First-principles data

Compound & Symmetry & experiment & Functional & Result \\
\hline
Cu₂Mn₃O₈ & C2/m & density = 5.23 g/cm³ (monoclinic, single crystal, directly measured density, not X-ray) & DFT (PBE) & mass density 5.22 g/cc; energy above the convex hull of competing phases 18 meV/atom; atomisation energy per atom 4.68 eV per atom; Fermi-level density of states 0.48 per eV per atom \\
Ti3Os2Cu2 & I4/mmm & - & DFT (PBE) & mass density 10.87 g/cc; atomisation energy per atom 6.14 eV per atom; Fermi-level density of states 0.47 per eV per atom \\
double perovskite La₂NiOsO₆ & - & - & DFT (r2SCAN) & mass density 8.36 g/cc; atomisation energy per atom 6.22 eV per atom \\
Zr₂Rh₂In & P4/mbm & - & DFT (PBE) & mass density 8.81 g/cc; energy above the convex hull of competing phases -3 meV/atom; atomisation energy per atom 5.94 eV per atom; Fermi-level density of states 0.65 per eV per atom \\
WOs & Cmcm & - & DFT (PBE) & mass density 20.09 g/cc; energy above the convex hull of competing phases 218 meV/atom; atomisation energy per atom 8.22 eV per atom; Fermi-level density of states 0.85 per eV per atom \\
ZrSiO4 & R-3m & ZrSiO4 (zircon, I41/amd): density = 4.7 g/cm³ (298 K) & r2SCAN+D4 & mass density 2.60 g/cc; energy above the convex hull of competing phases 285 meV/atom \\
TiH & Pnma & - & DFT (PBEsol) & mass density 4.30 g/cc; Fermi-level density of states 0.72 per eV per atom \\
CuAlS₂ (copper aluminium disulphide) & R3m & CuAlS2 (I-42d): density = 3.45 g/cm³ & DFT (r2SCAN) & mass density 3.87 g/cc; atomisation energy per atom 4.20 eV per atom \\